Simulation summary

[r2SCAN] BaSi(BO₃)₂ [R3̄]: square root of the c-axis mean-square displacement (MSD) of O at 298 K = 0.100 angstrom, root-mean-square displacement of oxygen perpendicular to the c axis at 298 K = 0.073 angstrom
[r2SCAN] LiNdP₄N₈ [Pnma]: r.m.s. amplitude of vibration of lithium parallel to the a axis at 298 K = 0.098 angstrom, square root of the b-axis mean-square displacement of Li at 298 K = 0.093 angstrom, square root of the c-axis mean-square displacement (MSD) of Li at 298 K = 0.092 angstrom, r.m.s. amplitude of vibration of neodymium parallel to the a axis at 298 K = 0.069 angstrom, square root of the b-axis mean-square displacement of Nd at 298 K = 0.069 angstrom, square root of the c-axis mean-square displacement (MSD) of Nd at 298 K = 0.065 angstrom
[r2SCAN+rVV10] Cd₂SeS [P4̄m2]: square root of the c-axis mean-square displacement (MSD) of Cd at 298 K = 0.147 angstrom, root-mean-square displacement of cadmium perpendicular to the c axis at 298 K = 0.146 angstrom, square root of the c-axis mean-square displacement (MSD) of Se at 298 K = 0.130 angstrom, root-mean-square displacement of selenium perpendicular to the c axis at 298 K = 0.132 angstrom, square root of the c-axis mean-square displacement (MSD) of S at 298 K = 0.132 angstrom, root-mean-square displacement of sulfur perpendicular to the c axis at 298 K = 0.127 angstrom
[r2SCAN+rVV10] (H3O)2ZrF6 [C2/c]: r.m.s. amplitude of vibration of hydrogen parallel to the a axis at 298 K = 0.172 angstrom, square root of the b-axis mean-square displacement of H at 298 K = 0.153 angstrom, square root of the c-axis mean-square displacement (MSD) of H at 298 K = 0.191 angstrom, r.m.s. amplitude of vibration of fluorine parallel to the a axis at 298 K = 0.142 angstrom, square root of the b-axis mean-square displacement of F at 298 K = 0.109 angstrom, square root of the c-axis mean-square displacement (MSD) of F at 298 K = 0.150 angstrom
[r2SCAN+U] FeScIn₂O₆ [R3]: square root of the c-axis mean-square displacement (MSD) of Fe at 298 K = 0.068 angstrom, root-mean-square displacement of iron perpendicular to the c axis at 298 K = 0.063 angstrom, square root of the c-axis mean-square displacement (MSD) of Sc at 298 K = 0.067 angstrom, root-mean-square displacement of scandium perpendicular to the c axis at 298 K = 0.064 angstrom, square root of the c-axis mean-square displacement (MSD) of In at 298 K = 0.068 angstrom, root-mean-square displacement of indium perpendicular to the c axis at 298 K = 0.062 angstrom
[r2SCAN] Mg3V2O8 [Cmce]: r.m.s. amplitude of vibration of magnesium parallel to the a axis at 298 K = 0.071 angstrom, square root of the b-axis mean-square displacement of Mg at 298 K = 0.081 angstrom, square root of the c-axis mean-square displacement (MSD) of Mg at 298 K = 0.075 angstrom, r.m.s. amplitude of vibration of vanadium parallel to the a axis at 298 K = 0.064 angstrom, square root of the b-axis mean-square displacement of V at 298 K = 0.058 angstrom, square root of the c-axis mean-square displacement (MSD) of V at 298 K = 0.060 angstrom
[r2SCAN] LaZnSn [P63/mmc]: square root of the c-axis mean-square displacement (MSD) of La at 298 K = 0.084 angstrom, root-mean-square displacement of lanthanum perpendicular to the c axis at 298 K = 0.085 angstrom, square root of the c-axis mean-square displacement (MSD) of Zn at 298 K = 0.139 angstrom, root-mean-square displacement of zinc perpendicular to the c axis at 298 K = 0.089 angstrom, square root of the c-axis mean-square displacement (MSD) of Sn at 298 K = 0.092 angstrom, root-mean-square displacement of tin perpendicular to the c axis at 298 K = 0.080 angstrom
[r2SCAN] V₃GaC [Cmcm]: r.m.s. amplitude of vibration of carbon parallel to the a axis at 298 K = 0.061 angstrom, square root of the b-axis mean-square displacement of C at 298 K = 0.068 angstrom, square root of the c-axis mean-square displacement (MSD) of C at 298 K = 0.065 angstrom
[r2SCAN+rVV10] BaZnMnSe3 [Cmcm]: r.m.s. amplitude of vibration of manganese parallel to the a axis at 298 K = 0.122 angstrom, square root of the b-axis mean-square displacement of Mn at 298 K = 0.143 angstrom, square root of the c-axis mean-square displacement (MSD) of Mn at 298 K = 0.111 angstrom, r.m.s. amplitude of vibration of selenium parallel to the a axis at 298 K = 0.104 angstrom, square root of the b-axis mean-square displacement of Se at 298 K = 0.108 angstrom, square root of the c-axis mean-square displacement (MSD) of Se at 298 K = 0.103 angstrom
[r2SCAN] CaCuSeF [P4/nmm]: square root of the c-axis mean-square displacement (MSD) of F at 298 K = 0.102 angstrom, root-mean-square displacement of fluorine perpendicular to the c axis at 298 K = 0.093 angstrom
[r2SCAN] Cu6Fe2SnS8 [P-4m2]: square root of the c-axis mean-square displacement (MSD) of S at 298 K = 0.092 angstrom, root-mean-square displacement of sulfur perpendicular to the c axis at 298 K = 0.095 angstrom
[r2SCAN] Ti2NbC [C2/m]: r.m.s. amplitude of vibration of titanium parallel to the a axis at 298 K = 0.064 angstrom, square root of the b-axis mean-square displacement of Ti at 298 K = 0.064 angstrom, square root of the c-axis mean-square displacement (MSD) of Ti at 298 K = 0.071 angstrom, r.m.s. amplitude of vibration of niobium parallel to the a axis at 298 K = 0.124 angstrom, square root of the b-axis mean-square displacement of Nb at 298 K = 0.094 angstrom, square root of the c-axis mean-square displacement (MSD) of Nb at 298 K = 0.075 angstrom
[r2SCAN+rVV10] YInSeS [R3m]: square root of the c-axis mean-square displacement (MSD) of Y at 298 K = 0.140 angstrom, root-mean-square displacement of yttrium perpendicular to the c axis at 298 K = 0.092 angstrom, square root of the c-axis mean-square displacement (MSD) of In at 298 K = 0.202 angstrom, root-mean-square displacement of indium perpendicular to the c axis at 298 K = 0.177 angstrom, square root of the c-axis mean-square displacement (MSD) of Se at 298 K = 0.122 angstrom, root-mean-square displacement of selenium perpendicular to the c axis at 298 K = 0.107 angstrom
[r2SCAN+rVV10] ScSbTe₃ [Pnma]: r.m.s. amplitude of vibration of scandium parallel to the a axis at 298 K = 0.120 angstrom, square root of the b-axis mean-square displacement of Sc at 298 K = 0.104 angstrom, square root of the c-axis mean-square displacement (MSD) of Sc at 298 K = 0.123 angstrom, r.m.s. amplitude of vibration of antimony parallel to the a axis at 298 K = 0.143 angstrom, square root of the b-axis mean-square displacement of Sb at 298 K = 0.120 angstrom, square root of the c-axis mean-square displacement (MSD) of Sb at 298 K = 0.182 angstrom
[r2SCAN+U] Fe₂O₂(TeO₃) [P2₁/c]: r.m.s. amplitude of vibration of iron parallel to the a axis at 298 K = 0.074 angstrom, square root of the b-axis mean-square displacement of Fe at 298 K = 0.068 angstrom, square root of the c-axis mean-square displacement (MSD) of Fe at 298 K = 0.065 angstrom, r.m.s. amplitude of vibration of tellurium parallel to the a axis at 298 K = 0.068 angstrom, square root of the b-axis mean-square displacement of Te at 298 K = 0.076 angstrom, square root of the c-axis mean-square displacement (MSD) of Te at 298 K = 0.071 angstrom
[r2SCAN] YWN3 [C2/c]: r.m.s. amplitude of vibration of yttrium parallel to the a axis at 298 K = 0.085 angstrom, square root of the b-axis mean-square displacement of Y at 298 K = 0.075 angstrom, square root of the c-axis mean-square displacement (MSD) of Y at 298 K = 0.075 angstrom, r.m.s. amplitude of vibration of tungsten parallel to the a axis at 298 K = 0.062 angstrom, square root of the b-axis mean-square displacement of W at 298 K = 0.071 angstrom, square root of the c-axis mean-square displacement (MSD) of W at 298 K = 0.063 angstrom
[r2SCAN+U] Sr₃Fe₂(SeO₃)₆ [R3̄c]: square root of the c-axis mean-square displacement (MSD) of O at 298 K = 0.126 angstrom, root-mean-square displacement of oxygen perpendicular to the c axis at 298 K = 0.101 angstrom
[r2SCAN+rVV10] Cs₂SeBr₄Cl₂ [I4/mmm]: square root of the c-axis mean-square displacement (MSD) of Cl at 298 K = 0.135 angstrom, root-mean-square displacement of chlorine perpendicular to the c axis at 298 K = 0.179 angstrom
[r2SCAN+rVV10] CaSnS₂F [P4/nmm]: square root of the c-axis mean-square displacement (MSD) of F at 298 K = 0.104 angstrom, root-mean-square displacement of fluorine perpendicular to the c axis at 298 K = 0.089 angstrom
[r2SCAN] vysotskite (PdS) [P4₂/m]: square root of the c-axis mean-square displacement (MSD) of Pd at 298 K = 0.076 angstrom, root-mean-square displacement of palladium perpendicular to the c axis at 298 K = 0.078 angstrom, square root of the c-axis mean-square displacement (MSD) of S at 298 K = 0.075 angstrom, root-mean-square displacement of sulfur perpendicular to the c axis at 298 K = 0.077 angstrom
[r2SCAN+rVV10] PSe [P2₁/c]: r.m.s. amplitude of vibration of phosphorus parallel to the a axis at 298 K = 0.196 angstrom, square root of the b-axis mean-square displacement of P at 298 K = 0.130 angstrom, square root of the c-axis mean-square displacement (MSD) of P at 298 K = 0.157 angstrom, r.m.s. amplitude of vibration of selenium parallel to the a axis at 298 K = 0.191 angstrom, square root of the b-axis mean-square displacement of Se at 298 K = 0.146 angstrom, square root of the c-axis mean-square displacement (MSD) of Se at 298 K = 0.173 angstrom
[r2SCAN] CaAlSiN3 [P21]: r.m.s. amplitude of vibration of calcium parallel to the a axis at 298 K = 0.085 angstrom, square root of the b-axis mean-square displacement of Ca at 298 K = 0.072 angstrom, square root of the c-axis mean-square displacement (MSD) of Ca at 298 K = 0.081 angstrom, r.m.s. amplitude of vibration of aluminum parallel to the a axis at 298 K = 0.058 angstrom, square root of the b-axis mean-square displacement of Al at 298 K = 0.057 angstrom, square root of the c-axis mean-square displacement (MSD) of Al at 298 K = 0.059 angstrom
[r2SCAN] Ca₂CuAlO₅ [Ima2]: r.m.s. amplitude of vibration of calcium parallel to the a axis at 298 K = 0.071 angstrom, square root of the b-axis mean-square displacement of Ca at 298 K = 0.077 angstrom, square root of the c-axis mean-square displacement (MSD) of Ca at 298 K = 0.088 angstrom, r.m.s. amplitude of vibration of copper parallel to the a axis at 298 K = 0.075 angstrom, square root of the b-axis mean-square displacement of Cu at 298 K = 0.056 angstrom, square root of the c-axis mean-square displacement (MSD) of Cu at 298 K = 0.055 angstrom
[r2SCAN+rVV10] HgBeTe2 [Pna21]: r.m.s. amplitude of vibration of mercury parallel to the a axis at 298 K = 0.154 angstrom, square root of the b-axis mean-square displacement of Hg at 298 K = 0.149 angstrom, square root of the c-axis mean-square displacement (MSD) of Hg at 298 K = 0.143 angstrom, r.m.s. amplitude of vibration of beryllium parallel to the a axis at 298 K = 0.117 angstrom, square root of the b-axis mean-square displacement of Be at 298 K = 0.117 angstrom, square root of the c-axis mean-square displacement (MSD) of Be at 298 K = 0.115 angstrom
[r2SCAN] ZnPtTeO6 [P-31c]: square root of the c-axis mean-square displacement (MSD) of O at 298 K = 0.078 angstrom, root-mean-square displacement of oxygen perpendicular to the c axis at 298 K = 0.072 angstrom
[r2SCAN] CaAg2MgF6 [P21/c]: r.m.s. amplitude of vibration of silver parallel to the a axis at 298 K = 0.126 angstrom, square root of the b-axis mean-square displacement of Ag at 298 K = 0.130 angstrom, square root of the c-axis mean-square displacement (MSD) of Ag at 298 K = 0.134 angstrom, r.m.s. amplitude of vibration of calcium parallel to the a axis at 298 K = 0.097 angstrom, square root of the b-axis mean-square displacement of Ca at 298 K = 0.094 angstrom, square root of the c-axis mean-square displacement (MSD) of Ca at 298 K = 0.099 angstrom
[r2SCAN] BaCa3Ge2 [Pmc21]: r.m.s. amplitude of vibration of germanium parallel to the a axis at 298 K = 0.116 angstrom, square root of the b-axis mean-square displacement of Ge at 298 K = 0.110 angstrom, square root of the c-axis mean-square displacement (MSD) of Ge at 298 K = 0.117 angstrom
[r2SCAN+rVV10] Bi2Sn2Se5 [P-3m1]: square root of the c-axis mean-square displacement (MSD) of Bi at 298 K = 0.132 angstrom, root-mean-square displacement of bismuth perpendicular to the c axis at 298 K = 0.109 angstrom, square root of the c-axis mean-square displacement (MSD) of Sn at 298 K = 0.136 angstrom, root-mean-square displacement of tin perpendicular to the c axis at 298 K = 0.116 angstrom, square root of the c-axis mean-square displacement (MSD) of Se at 298 K = 0.118 angstrom, root-mean-square displacement of selenium perpendicular to the c axis at 298 K = 0.100 angstrom
[r2SCAN] La₃Os₂O₁₀ [C2/m]: r.m.s. amplitude of vibration of oxygen parallel to the a axis at 298 K = 0.089 angstrom, square root of the b-axis mean-square displacement of O at 298 K = 0.084 angstrom, square root of the c-axis mean-square displacement (MSD) of O at 298 K = 0.089 angstrom
[r2SCAN+U] farringtonite-type Co₃(PO₄)₂ [P2₁/c]: r.m.s. amplitude of vibration of oxygen parallel to the a axis at 298 K = 0.098 angstrom, square root of the b-axis mean-square displacement of O at 298 K = 0.089 angstrom, square root of the c-axis mean-square displacement (MSD) of O at 298 K = 0.099 angstrom
[r2SCAN] Zn3GaCr8S16 [R3m]: square root of the c-axis mean-square displacement (MSD) of S at 298 K = 0.077 angstrom, root-mean-square displacement of sulfur perpendicular to the c axis at 298 K = 0.077 angstrom
[r2SCAN] BaGe(BO₃)₂ [R3̄]: square root of the c-axis mean-square displacement (MSD) of Ba at 298 K = 0.083 angstrom, root-mean-square displacement of barium perpendicular to the c axis at 298 K = 0.092 angstrom, square root of the c-axis mean-square displacement (MSD) of Ge at 298 K = 0.079 angstrom, root-mean-square displacement of germanium perpendicular to the c axis at 298 K = 0.057 angstrom, square root of the c-axis mean-square displacement (MSD) of B at 298 K = 0.083 angstrom, root-mean-square displacement of boron perpendicular to the c axis at 298 K = 0.067 angstrom